DFT results

## Pb2Zr3O8 in C2/m
r2SCAN meta-GGA results
average distance from the Pb site to its 6 nearest neighbors: 2.659 Å